DFT results

Nb on C's site in C [Fd-3m] (charge 0, spin 1/2, about D2d symmetry, nucleus: C with 4 C at 1.53 to 1.55 Å, 4.39 Å from the atom with the most spin, mean of 8 alike) was studied in HSE06, where its isotropic ¹³C hyperfine coupling constant equals 2.13 MHz, its dipolar part of the ¹³C hyperfine interaction, (A∥ − A_iso)/2 equals 0.24 MHz and its local spin population from Voronoi analysis equals 0.001 electrons.